Calculated properties

Task: estimate the DFT-HSE06 result for CsBe4As3 (space group P4/mmm).
Answer: average electron effective mass 0.35 m_0

Q: What does sX-LDA give for C18H18Br2N2O2 (space group P-1) (remark: doubtful)?
A: The average electron effective mass is 2.31 m_0.

Q: What does SCAN+rVV10 give for TiRuFeGe (space group F-43m) (remark: doubtful)?
A: The average electron effective mass is 1.40 m_0.

Task: estimate the DFT-r2SCAN result for ordered MoTe1.75Se0.25 (space group Cm) ((100)-plane biaxial strain: -2.4%) (remark: doubtful).
Answer: average electron effective mass 0.47 m_0

Q: What does HSE06+D3(BJ) give for C8H22N2O20 (space group P-1) (under 4.5 GPa) (remark: doubtful)?
A: The average electron effective mass is 5.75 m_0.

Task: estimate the WC result for Ag2CdSiSSe3 (space group Cm).
Answer: average electron effective mass 0.09 m_0

Task: estimate the rev-vdW-DF2 result for YClAt2 (space group R3m).
Answer: average electron effective mass 0.61 m_0

Task: estimate the vdW-DF-C09 result for CsNaTa2O6 (space group Amm2).
Answer: average electron effective mass 0.46 m_0

Task: estimate the DFT-r2SCAN result for InAl7As7Sb (space group Cm) (remark: doubtful).
Answer: average electron effective mass 0.36 m_0

Q: What does r2SCAN+D3(BJ) give for Zr2PtS6 (space group P-3m1)?
A: The average electron effective mass is 0.63 m_0.

Q: What does LMBJ give for CaAl2Te4 (space group I422) ((110)-plane biaxial strain: +1%)?
A: The average electron effective mass is 0.33 m_0.

Task: estimate the DFT-r2SCAN result for half-Heusler TiPtGe (space group F-43m) (+1.5% uniaxial strain along [110]) (remark: doubtful).
Answer: average electron effective mass 0.57 m_0